Computed values

* Ag<sub>3</sub>Al<sub>4</sub>In<sub>2</sub>Li<sub>3</sub>Se<sub>12</sub> (No. 82): mBEEF (remark: doubtful: it includes the strain energy of another functional's geometry) energy of mixing from Ag3InAl2Se6 and Li3InAl2Se6 in the I-4 structure -1.876 meV/atom